DFT results

ωB97M-V/SMD//B3LYP-D4 predicts that the first transition state for acid hydrolysis with H3O⁺ of the In-As bond between In(OH)2(H2O) and AsH2 in an InAs cluster model, in water (3 further explicit waters, etchant at 1 mol/L, hydrolysis; at this point: 3 H transfers) has an intrinsic atomic orbital charge on the leaving As of 0.06 e.